Calculated properties

At the r2SCAN+rVV10 with HSE06 band edges level, Ru(0001) on MgF2(110) (rutile structure) shows an electron barrier of 3.16 eV.
According to r2SCAN+rVV10, the interface between Au(111) and Nb2O5(100) (B-type pentoxide structure) (remark: this method failed a lab check: a work of adhesion's change between two substrates) has a work of separation of 0.590 J/m², a work of adhesion (at most twice the metal's surface energy) of 0.586 J/m² and a contact angle of 121 degrees.
According to r2SCAN+rVV10, the Al(100)/TmMg(100) interface has a work of separation of 2.43 J/m², a shortest distance across of 2.89 Å and a contact potential of 1.14 eV.
According to r2SCAN+rVV10, the La2O2Te(101)/GdVO4(100) interface has a work of separation of 0.574 J/m², a shortest distance across of 2.56 Å and an interface dipole of -1.57 eV.
According to r2SCAN+rVV10 with HSE06 band edges, the CuAl2(101)/MgAl2O4(110) interface (remark: this method failed a lab check: a barrier's change between two metals on one substrate) has an electron barrier of 3.04 eV and a hole barrier of 4.23 eV.
According to r2SCAN+rVV10, the Mg2Si(110)/rhombohedral LaAlO3(10-14) interface has a work of separation of 1.51 J/m², a shortest distance across of 1.95 Å and an interface dipole of 0.834 eV.
At the r2SCAN+rVV10 level, the InP(110)/NaAlF4(010) interface shows a work of separation of 0.200 J/m², a shortest distance across of 3.06 Å and an interface dipole of 0.282 eV.
According to r2SCAN+rVV10, I41/amd YSi2(103) on Ibam SiSe2(100) has a shortest distance across of 3.06 Å and an interface dipole of 0.314 eV.